Calculated properties

We ran r²SCAN on the (110) facet of tetragonal Mg3Ir2Ag [P4/mmm] (9.0 Å slab) and found that its mean distance to the nearest neighbour is 2.675 Å, its distance between the film's outermost nuclei is 7.103 Å and its shortest distance between two atoms is 2.606 Å.

When a (001)-cut slab of Hf2O (thickness ≈ 8 Å, Ti substituted for the outermost Hf) is calculated with PBEsol, the mean distance to the nearest neighbour is 2.129 Å, the height between the outermost atoms is 5.891 Å and the distance from a replaced site to the nearest atom of the rest of the film is 2.061 Å.

We ran PBEsol on the (010) facet of orthorhombic MnIr5 [Cmmm] (17.0 Å slab) and found that its mean distance to the nearest neighbour is 2.619 Å, its distance between the film's outermost nuclei is 14.92 Å and its shortest distance between two atoms is 2.559 Å.

When the (101) facet of tetragonal CrRu5Al4 [P4/mmm] (11.6 Å slab) is calculated with r²SCAN (remark: doubtful), the mean distance to the nearest neighbour is 2.509 Å, the distance between the film's outermost nuclei is 10.74 Å and the shortest distance between two atoms is 2.424 Å.